| formula | symmetry | case | functional | remark | energy per atom referenced to the R-3 atomic arrangement [meV/atom] |
|---|---|---|---|---|---|
| cadmium hafnate | R32 | R3 site ordering, fraction of unlike pairs = 12% | HSE | - | 176.7 |
| CuPbF₆ (copper lead fluoride) | P3 | - | DFT-LDA | doubtful: it includes the strain energy of another functional's geometry | 15.58 |
| Hf₆NO | P3 | - | AM05 | doubtful: it includes the strain energy of another functional's geometry | 1.779 |